| crystal | symmetry | case | theory | remark | result |
|---|---|---|---|---|---|
| SiH2(NHtBu)2 adsorbed on hydroxylated rutile SnO2(110), with 4.7 terminal OH and 4.7 bridging OH per nm² | - | coverage 0.58 per nm², reacted: its Si on 1 O, rearranged, and in the adsorbate 1 Si-H bond opened and 1 N-H bond formed, and in the surface 1 O-H bond opened and 1 O-H bond formed | RPBE-D3//r2SCAN+rVV10 | not checked against measurements; electrons probably enter the slab's conduction band, so it's sensitive to the cell and method; depends on the slab's thickness; other products may be lower | reactive adsorption energy relative to the gas-phase molecule (negative = exothermic) -2.49 eV |
| amorphous GaZnO_x (Ga/Zn = 2/1) | - | Ga atom (bonded to 4 O; 3.98 Å from the defect) at interstitial H (charge -1; as H on metal; nearest metals Zn at 1.6 Å, Ga at 1.8 Å, Ga at 2.9 Å, Zn at 3.1 Å and Zn at 3.2 Å) | r²SCAN | such values missed their lab check; a learned potential made the glass; usually not the lowest form at this charge | C_Q(⁷¹Ga) -16.1 MHz; electric field gradient asymmetry parameter 0.58 |
| amorphous 2:3:1 indium-gallium-zinc oxide | - | Ga atom (bonded to 5 O at 1.88 to 1.98 Å), defect-free, quenched sample 4 | HSE06 on r2SCAN geometries | such values missed their lab check; a learned potential made the glass | C_Q(⁷¹Ga) 15.9 MHz |
| amorphous InGaO_x (In/Ga = 3/1) | - | O atom (bonded to 3 In; 2.97 Å from the defect) at interstitial H (charge -1; as H on metal; nearest metals In at 1.9 Å, In at 1.9 Å, In at 2.4 Å, In at 3.1 Å and In at 3.2 Å) | r²SCAN | not checked against measurements; a learned potential made the glass; usually not the lowest form at this charge; without the cell's charged background, about 0.2 eV higher per unit of positive charge; with the core hole its sign may differ | initial-state contribution to the O 1s binding energy shift from the average over O atoms in the defect-free film -0.86 eV; ΔEB(O 1s, initial state) with respect to the same site in the defect-free cell -0.40 eV |
| aqueous reaction in which the HO2⁻ anion oxidizes the silicon–germanium bond of the SiGe model cluster Si(OH)3-Ge(SiH3)3 | - | 3 further explicit waters, etchant at 1 mol/L, an alternative to the lowest path found, multistep oxidation | ωB97M-V/C-PCM//B3LYP-D4 | this method missed its lab check; ωB97M-V's barriers for Ge and SiGe are far above those from measured etch rates | Δ‡G at 25 °C (greatest increase from the reactants or any preceding local minimum) 61.6 kJ mol⁻¹ |
| amorphous InZnO_x (In/Zn = 2/1) | - | O atom (bonded to 3 In and 1 Zn; 3.39 Å from the defect) at interstitial H (charge -1; as H on metal; nearest metals Zn at 1.7 Å, In at 1.9 Å, In at 2.7 Å, In at 3.1 Å and In at 3.2 Å) | HSE06 on r2SCAN geometries | such values missed their lab check; a learned potential made the glass; usually not the lowest form at this charge; the sign means little, as η is near 1 | ¹⁷O QCC (C_Q) 2.17 MHz |
| gas-phase oxidative addition Ru(CH3)Cp(CO) + CH3OH → RuH(CH3O)(CH3)Cp(CO) | - | - | ωB97X-D3(BJ) | the path may end in a higher isomer of the product | Hirshfeld charge on Ru in the product 0.44 e |
| aluminium arsenide | No. 216 | Fe on Al's site at the As core of the 90° Shockley partial, Burgers vector 1/6⟨112⟩, line along ⟨110⟩, glide plane (111), core structure: glide set, with the double-period reconstruction, one defect per 16.1 Å of line | HSE06 on r2SCAN geometries | the same calculation in r2SCAN missed its lab check in Si | defect–dislocation interaction energy at defect charge q = 0, with attraction counted as positive 0.01 eV |